Computed values

## RuPt<sub>2</sub> (P-3m1)
r²SCAN results
density: 18.51 g/cm³
energy above competing phases: 53 meV/atom
cohesive energy: 5.86 eV/atom
states at Fermi level: 1.26 per eV per atom

## La4Au2Bi (I-42d)
r2SCAN+rVV10 results
density: 8.86 g/cm³
energy above competing phases: 89 meV/atom
cohesive energy: 4.68 eV/atom
states at Fermi level: 0.99 per eV per atom

## MoCo<sub>3</sub>Ni<sub>8</sub> (R-3m)
r²SCAN results
density: 9.35 g/cm³
energy above competing phases: 120 meV/atom
cohesive energy: 4.66 eV/atom
states at Fermi level: 1.07 per eV per atom

## Bi<sub>3</sub>SbTe<sub>6</sub> (P2<sub>1</sub>/m)
r2SCAN+rVV10 results
density: 7.07 g/cm³
energy above competing phases: 43 meV/atom
cohesive energy: 2.74 eV/atom

## Ca<sub>3</sub>MgIr<sub>4</sub>Ge<sub>12</sub> (Pm-3n)
r²SCAN results
density: 8.07 g/cm³
cohesive energy: 4.59 eV/atom
states at Fermi level: 0.291 per eV per atom

## Yb<sub>2</sub>ScTaO<sub>6</sub> (R3)
r²SCAN results
density: 8.85 g/cm³
energy above competing phases: 43 meV/atom
cohesive energy: 6.76 eV/atom

## Hf<sub>2</sub>N<sub>2</sub>Te (Immm)
r²SCAN results
density: 8.90 g/cm³
energy above competing phases: -34 meV/atom
cohesive energy: 6.56 eV/atom

## TaVO<sub>5</sub> (P2<sub>1</sub>/c)
r2SCAN+U+rVV10 results
density: 4.67 g/cm³
energy above competing phases: -12 meV/atom

## NaSrSb (F-43m)
r2SCAN+rVV10 results
density: 3.52 g/cm³
energy above competing phases: 68 meV/atom
cohesive energy: 2.92 eV/atom

## Hf<sub>3</sub>TaWSi<sub>3</sub>N (P-6c2)
r²SCAN results
density: 12.28 g/cm³
energy above competing phases: 13 meV/atom
cohesive energy: 6.97 eV/atom
states at Fermi level: 0.59 per eV per atom

## Ba2MoO4 (I4/mmm), no spin
r2SCAN+rVV10 results
density: 6.73 g/cm³
cohesive energy: 5.87 eV/atom
states at Fermi level: 0.367 per eV per atom

## Ag<sub>2</sub>GeS<sub>3</sub> (Cmc2<sub>1</sub>)
r²SCAN results
density: 4.76 g/cm³
energy above competing phases: 5 meV/atom
cohesive energy: 3.38 eV/atom
experiment: density = 4.828 g/cm³ (orthorhombic, calculated from lattice parameters, X-ray)

## TlSbO<sub>3</sub> (R3m)
r2SCAN+rVV10 results
density: 8.50 g/cm³
energy above competing phases: 28 meV/atom
cohesive energy: 4.14 eV/atom

## ZnSc<sub>3</sub>InGa<sub>4</sub>TiO<sub>15</sub> (C2)
r²SCAN results
density: 4.98 g/cm³
energy above competing phases: 25 meV/atom
cohesive energy: 5.68 eV/atom

## SrAg<sub>2</sub>O<sub>2</sub> (P4<sub>1</sub>2<sub>1</sub>2)
r²SCAN results
density: 6.01 g/cm³
energy above competing phases: 35 meV/atom
cohesive energy: 3.94 eV/atom

## MoSb<sub>12</sub>As<sub>11</sub>Te<sub>35</sub>I (Pm)
r2SCAN+rVV10 results
density: 6.13 g/cm³
energy above competing phases: 49 meV/atom
cohesive energy: 2.75 eV/atom
states at Fermi level: 0.19 per eV per atom